{"compound": "Fe₇Sn", "space_group": "I4/mmm", "system": "under uniaxial strain of -1% in the [001] direction", "method": "PBEsol", "energy relative to the unstrained cell [meV/atom]": 0.520, "uniaxial stress, positive in tension [GPa]": -0.908}
{"compound": "La₂SSb", "space_group": "Imma", "system": "using the La₂SbSe cell parameters", "method": "r2SCAN", "mean distance to the nearest neighbour [Å]": 3.131, "mean distance from the S site to its 6 nearest neighbours [Å]": 3.133}
{"compound": "LaFe2Sn", "space_group": "P63/mmc", "method": "PBEsol+SOC", "density of states within about 0.2 eV of the Fermi level [states/eV per atom]": 0.971, "largest spin moment on one atom [μB]": 1.845, "largest orbital moment on one atom, in size [μB]": 0.053}
{"compound": "CdS₄TiTl₂", "space_group": "I4̄2m", "method": "PBEsol", "formation energy [eV per atom]": -0.74}